Computed values

At the PET-OMAD-S+D3(BJ) (machine-learned potential) level, monoclinic InGa5Se5S in No. 8 shows a volume of 23.1 Å³/atom.
At the HSE06 level, orthorhombic Mg3HgSe2Te2 in No. 38 shows a volume of 30.4 Å³/atom.
At the r2SCAN level, Ti2NbIn in Cmcm shows a volume of 18.1 Å³/atom.
According to r2SCAN, trigonal AlSiS3 in No. 162 has a volume of 19.3 Å³/atom.